DFT results

compound  symmetry  method  result
Mn3FeO8  P6_3mc, No. 186  r2SCAN+U  mh* (ab plane) 11 m_0; effective mass of holes in the c direction 25 m_0
C11H23FeN2SSi2  P-1, No. 2  r2SCAN+rVV10  hole mass along the a-axis 14 m_0
Na2CaNpO4  P2/m  r²SCAN  hole effective mass along the b axis 2.4 m_0; effective mass of holes in the c direction 27 m_0
BaTa2F12  P1, No. 1  r²SCAN  mh* at 9° from [1−10] 16 m_0; mh* at 9° from [110] 30 m_0
Cs3Pb2Cl7  I4/mmm  r2SCAN+rVV10  mh* (ab plane) 0.25 m_0
BaDyFe4O7  P21  r2SCAN+U  hole effective mass along the b axis 17 m_0; mh* (10° from a) 39 m_0
Rb6MnS4  P6_3mc, No. 186  r2SCAN+rVV10  mh* (ab plane) 44 m_0; effective mass of holes in the c direction 5.0 m_0
Cs2CuMoS4  Fddd  r2SCAN+rVV10  hole effective mass along the b axis 5.1 m_0; effective mass of holes in the c direction 13 m_0; hole mass along the a-axis 14 m_0
Na3MnIn3Cl8  R-3m, No. 166  r2SCAN+U+rVV10  mh* (ab plane) 5.4 m_0; effective mass of holes in the c direction 0.63 m_0
In2O(PO4)  P-1  r²SCAN  effective hole mass along a direction 32 degrees from the crystallographic b axis 2.2 m_0; mh* (36° from a) 4.1 m_0; m* of holes at 11° from the normal to (001) 7.2 m_0
AgPbInF6  P42nm  r²SCAN  mh* (ab plane) 5.1 m_0
BNH2Br2  Cmc21  r2SCAN+rVV10  hole mass along the a-axis 1.1 m_0; hole effective mass along the b axis 1.6 m_0; effective mass of holes in the c direction 2.6 m_0
K2NaIrBr6  R-3, No. 148  r2SCAN+rVV10  mh* (ab plane) 2.6 m_0; effective mass of holes in the c direction 3.1 m_0
Ir2(SO4)3  R-3  r²SCAN  mh* (ab plane) 17 m_0; effective mass of holes in the c direction 14 m_0
AuI (gold(I) iodide)  Cmme, No. 67  r2SCAN+rVV10  hole mass along the a-axis 0.24 m_0; effective mass of holes in the c direction 0.68 m_0; hole effective mass along the b axis 0.69 m_0
Sr3LaFe2O8  Amm2, No. 38  r2SCAN+U  hole effective mass along the b axis 2.3 m_0; hole mass along the a-axis 2.5 m_0; effective mass of holes in the c direction 13 m_0